Within DFT (PBEsol), InNb2C MAX phase is found to have a density of states within about 0.2 eV of the Fermi level of 0.439 states/eV per atom.

Within DFT (PBE), AgMn (space group Pm-3m, no. 221) (constrained to the CdAg lattice) is found to have a magnetic moment of 2.1 μB/atom.

GaCuTe2 (space group R3m, no. 160) was studied in PET-MAD-S 1.6 (machine-learned potential), where its formation energy equals -0.3 eV/atom. In experiments on GaCuTe2 (I-42d), the formation enthalpy is -168.2 kJ/mol.

Within SevenNet-0 (machine-learned potential), AlCoIrTa (space group P4mm, no. 99) is found to have a shear modulus (Hill average) of 42.51 GPa, a Young's modulus (Hill average) of 121.6 GPa, an elastic constant C11 of 320.9 GPa, an elastic constant C12 of 268.4 GPa, an elastic constant C13 of 279.8 GPa and an elastic constant C33 of 341.8 GPa.

NbTaC2 (space group P-6, no. 174) was studied in PET-OMat-S (machine-learned potential), where its volume equals 12 Å³/atom.

Within PBE+D3(BJ), NaLiH2 (space group P4/mmm) (+2% biaxial strain in the (001) plane) is found to have an electron effective mass of 0.46 m_e.

Within PET-OMat-S (machine-learned potential), SnP (space group Fm-3m) (on the lattice of SnAs) is found to have a bulk modulus of 40 GPa.

Within DFT-LDA, Ge8SSe7 (space group Pm, no. 6) (+2.4% (001) biaxial strain, out-of-plane dimension fixed) is found to have an energy relative to the unstrained cell of 7.850 meV/atom and a mean in-plane stress, positive in tension of 2.572 GPa.